Computed values

| Formula | Symmetry | Case | Functional | Result |
|---|---|---|---|---|
| rhombohedral hexalithium uranate (10$\bar{1}$1) | R$\bar{3}$m | 5.2 Å film | HISS+SOC | conduction band minimum below the vacuum level 1.27 eV |
| orthorhombic Sc$_{2}$CoAs (010) | Amm2 | 10.7 Å film | DFT (r2SCAN) | work function Φ 3.92 eV |